{"formula": "molybdenite (MoS2)", "sg": "No. 194", "case": "pair made of C incorporated on the S sublattice and Cl incorporated on the S sublattice, 2H polytype, at the measured lattice, charge -1, atom: Cl with 3 Mo at 2.56 Å, 1 C at 2.81 Å and 8 S at 3.19 to 3.30 Å, part of the defect", "xc": "PBEsol ΔSCF on r2SCAN geometries", "remark": "such values missed their lab check, which had only other elements", "ΔEB(Cl 2p) relative to Cl_S (q = +1) [eV]": -1.71}
{"formula": "alpha-Al2O3", "sg": "R-3c", "case": "Cl on O's site next to Ga on Al's site, charge +1, atom: Cl with 3 Al at 2.13 to 2.25 Å, 1 Ga at 2.30 Å and 7 O at 2.68 to 2.75 Å, part of the defect", "xc": "HSE06 ΔSCF on r2SCAN geometries", "remark": "such values missed their lab check, which had only other elements", "ΔEB(Cl 2p) relative to Cl_O (q = +1) [eV]": -0.09}
{"formula": "monoclinic ZrO2", "sg": "P21/c", "case": "Cl on O's site next to Nb on Zr's site, charge -2, on the O site with 3 Zr at 2.05 to 2.16 Å, atom: Cl with 3 Zr at 2.45 to 3.27 Å, 1 Nb at 2.46 Å and 8 O at 2.67 to 3.14 Å, part of the defect", "xc": "PBEsol ΔSCF on r2SCAN geometries", "remark": "such values missed their lab check, which had only other elements", "ΔEB(Cl 2p) relative to Cl_O (q = +1) [eV]": -0.86}
{"formula": "monoclinic Ga2O3", "case": "pair made of Cl incorporated on the O sublattice and Zn incorporated on the Ga sublattice, charge 0, on the O site with 3 Ga at 1.84 to 1.94 Å and the Ga site with 4 O at 1.84 to 1.87 Å, atom: Cl with 2 Ga at 2.34 to 2.35 Å, 1 Zn at 2.35 Å and 5 O at 2.87 to 2.90 Å, part of the defect", "xc": "PBEsol ΔSCF on r2SCAN geometries", "remark": "such values missed their lab check, which had only other elements", "ΔEB(Cl 2p) relative to Cl_O (q = +1) [eV]": -0.71}